PdAuSn8 [C222], -0.8% uniaxial strain along [010] by PBEsol => d_max from Au to its first coordination shell 2.898 Å, average strain perpendicular to the loading direction 0.262 %